Calculated properties

At the r²SCAN level, the 13 O atoms (those within 4 Å of the defect) at an O vacancy holding one H (charge +1; as H on metal; the missing O was bonded to 1 In, 1 Ga and 1 Zn; nearest metals Zn at 1.9 Å, Ga at 2.0 Å, In at 2.2 Å, Ga at 2.6 Å and Ga at 2.9 Å) in amorphous InGaZnO4 (remark: not checked against measurements; a learned potential made the glass; without the cell's charged background, about 0.2 eV higher per unit of positive charge) shows a mean O 1s binding energy shift in the initial-state approximation, relative to the same atoms without the defect of 0.11 eV.
According to r²SCAN, the 13 O atoms (those within 4 Å of the defect) at an O vacancy (charge +2; the missing O was bonded to 3 In; nearest metals In at 1.9 Å, In at 2.1 Å, In at 2.6 Å, Zn at 2.9 Å and Zn at 3.3 Å) in amorphous oxide of In and Zn in the atomic ratio 1:1 (remark: not checked against measurements; a learned potential made the glass; without the cell's charged background, about 0.2 eV higher per unit of positive charge) has a mean O 1s binding energy shift in the initial-state approximation, relative to the same atoms without the defect of 0.03 eV.